compound & space group & system & theory & conduction-band effective mass [m0] \\
\hline
Ge$_2$O$_3$ & R$\bar{3}$ & - & rev-vdW-DF2 & 1.36 \\
Sc$_2$O$_2$ClBr & Pmm2 & nanosheet, number of layers: 2 & HSE06+D3 & 1.13 \\